First-principles data

Crystal, Case, Functional, Remark, Electric quadrupole coupling constant C_Q of the O-17 nucleus [MHz], Electric field gradient asymmetry parameter
low-density amorphous InGaZnO4 (5.24 g/cm³), "O atom (bonded to 1 Ga and 2 Zn; 3.22 Å from the defect) at an O vacancy holding one H (charge -1; as H on metal; the missing O was bonded to 1 In, 1 Ga and 1 Zn; nearest metals In at 1.5 Å, Ga at 1.7 Å, Zn at 1.9 Å, Zn at 3.4 Å and Zn at 3.4 Å)", DFT (r2SCAN), "such values missed their lab check; a learned potential made the glass; metals trap two of the electrons, and in HSE06 such forms are almost never as stable as charge +1", 3.97, 0.76